DFT results

With r²SCAN on HSE06 geometries, we obtain for a gallium–nitrogen defect pair (GaAs–NAs) in zinc-blende gallium monoarsenide (charge +1, spin 1/2, about C1 symmetry, nucleus: As with 4 Ga at 2.45 to 2.47 Å, 3.83 Å from the atom with the most spin) a quadrupole coupling eQVzz/h of ⁷⁵As of 31.1 MHz and a net spin on the atom (in its Voronoi cell) of 0.043 electrons.